First-principles data

Compound	Symmetry	Theory	Result
Ti4Fe7Si	P-3m1	r²SCAN	shear modulus 96 GPa; Young's modulus 234 GPa
Ti8Ru13Ge7	P4/nmm, no. 129	r²SCAN	density 9.38 g/cm³; energy above competing phases 41 meV/atom; cohesive energy 5.96 eV/atom; states at Fermi level 0.10 per eV per atom
Co3PtO	R-3m, no. 166	r²SCAN	volume 11.6 Å³/atom
Zr2TaW2C5	P3m1, no. 156	r²SCAN	calculated band gap 0.00 eV
HgCd2ZnO4	Pmn21, no. 31	r²SCAN	bulk modulus 111 GPa
La2SiC	Cmcm	r²SCAN	volume 23.7 Å³/atom
YCu3I6	Pmn21, no. 31	r2SCAN+rVV10	shear modulus 11 GPa; Young's modulus 28 GPa
Be2SeS	I-42d, no. 122	r²SCAN	magnetic moment 0.00 μB/atom